titanium atom in place of aluminum at the Σ5 [001](310) symmetric tilt grain boundary in L12 Al3Sc, one Al atom replaced by solute per 1.06 nm² of GB, 0.9 Å from the boundary plane
functional: DFT-r2SCAN
remark: not checked against measurements
E_seg vs. substitutional solute in bulk Al3Sc (E_seg < 0: segregation favored): -1.29 eV